Calculated properties

HISS predicts that C on Si's site with added H near the interface of nitrided SiO2 on 4H-SiC(11-20) (site 0.9 Å into 4H-SiC from slab interface 1) (remark: one site in one model; the passivant doesn't stay bonded at the defect; not checked against measurements) has a passivation reaction energy (negative if exothermic) exchanging atoms with H2 molecules (Fermi level at mid-gap of 4H-SiC) of -1.22 eV.

DFT-r2SCAN predicts that Al on Ga's site with added H near the interface of amorphous Al2O3 on β-Ga2O3(-201) (7.0 Å into the β-Ga2O3 from interface 1) (remark: one site in one model; its depth differs with its charge; not checked against measurements) has a passivation reaction energy (negative if exothermic) exchanging atoms with H2 molecules (Fermi level at mid-gap of β-Ga2O3) of -0.62 eV.

HISS gives an O dangling bond (backed by one Al and one H) with added H near the interface of amorphous Al2O3 on monolayer WSe2 (in the amorphous Al2O3, 0.8 Å away from interface 2) (remark: one site in one model; a lower structure may be missing; not checked against measurements) a passivation reaction energy (negative if exothermic) exchanging atoms with H2 molecules (Fermi level at mid-gap of monolayer WSe2) of -1.02 eV.

HISS predicts that a •N≡Ga3 dangling bond with an added H, near the interface of HfO2 on GaN(0001) (HfO2/GaN interface 2, nitrogen-polar (000-1) orientation of the GaN, 1.2 Å into the GaN) (remark: one site in one model; a lower structure may be missing; not checked against measurements) has a passivation reaction energy (negative if exothermic) exchanging atoms with H2 molecules (Fermi level at mid-gap of GaN) of -1.65 eV.